Computed values

compound & system & theory & remark & quadrupole coupling C_Q of ¹⁷O [MHz] \\
\hline
InGaZnO4 quenched into the amorphous state at 270 K ps⁻¹ & O atom (bonded to 2 In, 1 Ga and 1 Zn; 3.25 Å from the defect) at an O vacancy (charge 0; the missing O was bonded to 1 In, 2 Ga and 1 Zn; nearest metals In at 1.2 Å, Ga at 1.7 Å, Ga at 2.3 Å, Zn at 2.6 Å and In at 3.6 Å) & HSE06 on r²SCAN geometries & such values missed their lab check; a learned potential made the glass & 2.28 \\